DFT results

AlCr₄Se₈ (space group F-43m, cubic), 600 K | r²SCAN (remark: metallic, and in good metals electrons carry most of the heat; the lattice part leaves out scattering by electrons, so may be too high) | lattice thermal conductivity 3.0 W/m·K | isotopically pure lattice thermal conductivity 3.0 W/m·K | polycrystalline lattice thermal conductivity (100 nm grain size) 2.0 W/m·K | lattice heat diffusivity 1.6 mm²/s | constant-volume volumetric heat capacity ρc_v 1.87 MJ/(m³ K) | anharmonic linewidth/frequency (heat-capacity-weighted, %) 1.9
BaC₄O₄ (space group I4/mcm, tetragonal), 300 K | r²SCAN | κ_lat (a axis) 3.0 W/m·K | lattice thermal conductivity along [010] 3.0 W/m·K | c-axis phonon thermal conductivity k_ph 4.5 W/m·K
half-Heusler ScPtSb, 600 K | r²SCAN | lattice thermal conductivity 5.7 W/m·K | isotopically pure lattice thermal conductivity 5.7 W/m·K | polycrystalline lattice thermal conductivity (100 nm grain size) 3.7 W/m·K | lattice heat diffusivity 3.0 mm²/s | constant-volume volumetric heat capacity ρc_v 1.91 MJ/(m³ K) | anharmonic linewidth/frequency (heat-capacity-weighted, %) 1.4
CaFe₂PN (space group Cmcm, orthorhombic), 600 K | r²SCAN (remark: metallic, and in good metals electrons carry most of the heat; the lattice part leaves out scattering by electrons, so may be too high) | lattice thermal conductivity 7.5 W/m·K | isotopically pure lattice thermal conductivity 7.5 W/m·K | polycrystalline lattice thermal conductivity (100 nm grain size) 5.4 W/m·K | lattice heat diffusivity 2.5 mm²/s | constant-volume volumetric heat capacity ρc_v 2.97 MJ/(m³ K) | anharmonic linewidth/frequency (heat-capacity-weighted, %) 1.9